We ran rev-vdW-DF2 on HfNbPtS6 [P3m1] (-4.5% equibiaxial strain in (0001)) and found that its DOS within ~0.2 eV of EF is 0.263 states/eV per atom, its energy difference ΔE with respect to the unstrained lattice is 51.20 meV per atom and its direction-averaged in-plane stress σip (positive for tension) is -9.458 GPa. We ran MGGAC on CeNi [Cmcm] (uniaxially strained by +1% along [010]) and found that its DOS within ~0.2 eV of EF is 2.022 states/eV per atom and its average vF is 1.686 10⁵ m/s. We ran GGA-PBEsol on BaCdIn [C2/m] and found that its DOS within ~0.2 eV of EF is 0.734 states/eV per atom. We ran MS2 on Mn [P63/mmc] and found that its DOS within ~0.2 eV of EF is 1.183 states/eV per atom. We ran r²SCAN+rVV10 on PtMo2Se2Te4 [P-6m2] (+2% equibiaxial strain in (0001)) and found that its DOS within ~0.2 eV of EF is 0.349 states/eV per atom, its energy difference ΔE with respect to the unstrained lattice is 7.487 meV per atom and its direction-averaged in-plane stress σip (positive for tension) is 2.423 GPa. We ran HSE on ZnGeP2 (zinc germanium phosphide) [R3m] and found that its DOS within ~0.2 eV of EF is 0.019 states/eV per atom. When CoCuAl2 [I4/mmm] is calculated with LDA, the DOS within ~0.2 eV of EF is 0.484 states/eV per atom. When Pt2Cu2Ga [R-3m] is calculated with r²SCAN+rVV10, the DOS within ~0.2 eV of EF is 0.524 states/eV per atom.